When LaPtCrO₆ in P3̄1c, No. 163 is calculated with HSE06 hybrid DFT, the clamped-ion dielectric permittivity ε(∞) is 8.87, the n is 2.98, the Δn is 1.099, the sub-gap reflectivity R is 0.247 and the electronic part of the polarisability (α_el) is 20.2 Å³ per formula unit.